Simulation summary

Formula	Space group	Case	Method	Remark	¹⁸¹Ta anisotropic hyperfine parameter b (A∥ = a + 2b) [MHz]
ZrHfO$_{4}$	Pc	Ta–Al defect pair (Ta$_{Hf}$–Al$_{Hf}$), polar orthorhombic phase, Hf and Zr in alternate (001) planes, charge +1, spin 1/2, about C1 symmetry, nucleus: Ta with 7 O at 1.92 to 2.28 Å, part of the defect, 4.18 Å from the atom with the most spin	DD-PBE0 on HSE06 geometries	transition-metal guests' couplings missed their lab check; the isotropic part lacks core polarization	0.34
m-HfO$_{2}$	-	Ta–Lu defect pair (Ta$_{Hf}$–Lu$_{Hf}$), charge +1, spin 1/2, about C1 symmetry, nucleus: Ta with 7 O at 1.91 to 2.21 Å, part of the defect, 3.71 Å from the atom with the most spin	HSE06	transition-metal guests' couplings missed their lab check; the isotropic part lacks core polarization; in a test radical the isotropic part was over 25% off the all-electron value	0.17
Ge	-	Ta substitutional, at the measured lattice, charge -1, spin 1, about Td symmetry, nucleus: Ta with 4 Ge at 2.52 Å, part of the defect and with the most spin	r2SCAN on HSE06 geometries	transition-metal guests' couplings missed their lab check; the orbital term is left out, and may be large; the isotropic part lacks core polarization; in a test radical the isotropic part was over 25% off the all-electron value	0.00
monoclinic ZrO$_{2}$	P2$_{1}$/c	Ta–Mg defect pair (Ta$_{Zr}$–Mg$_{Zr}$), charge 0, spin 1/2, about C1 symmetry, nucleus: Ta with 7 O at 1.87 to 2.29 Å, part of the defect, 4.26 Å from the atom with the most spin	DD-PBE0 on HSE06 geometries	transition-metal guests' couplings missed their lab check; this charge is never the stable one; the isotropic part lacks core polarization	-0.11